{"compound": "α-cristobalite SiO2(101) with 4.9 NH2 per nm²", "system": "etch step (*O)3SiF + HF(g) + H2O(g) → (*O)2SiF2 + *OH + H2O(g) (HF breaking the Si-O back bond, with H2O as the proton's relay), simulation cell of 1.63 nm²", "method": "r²SCAN+rVV10", "remark": "a proton is already shared or passed in the adsorbed state; other bonds change too; the surface is metastable, as it has a lower form", "zero-point energy correction to the barrier relative to the adsorbed reactant [eV]": -0.03, "zero-point contribution to the pre-reaction co-adsorption energy of the two molecules [eV]": 0.24}
{"compound": "bare GaAs(110)", "system": "etch step *AsH + HF(g) → F (on 1 Ga) + *AsH-H (HF splitting its H-F bond; once the site has reacted with 1 HF), 1.35 nm² cell", "method": "r²SCAN+rVV10", "zero-point energy correction to the barrier relative to the adsorbed reactant [eV]": -0.10, "zero-point correction to the barrier measured from the separated reactants [eV]": -0.07, "ZPE correction to the reactant adsorption energy [eV]": 0.03, "ΔE_ZPE for forming the product from the separated reactants [eV]": -0.01}